First-principles data

band alignment in G0W0 (on r2SCAN's bands) gives the (010) surface plane of orthorhombic Bi2WO6 (bismuth tungsten oxide) (space group Aea2, no. 41) (against: GaAs) a G0W0 ionization potential of 8.37 eV, an E_vac − E_CBM (G_0W_0) of 4.94 eV, a G0W0 conduction band offset relative to GaAs of -0.78 eV, a one-shot GW hole barrier ΔEv from GaAs of 2.64 eV and a minimum carrier injection barrier from GaAs in G0W0 of -0.78 eV.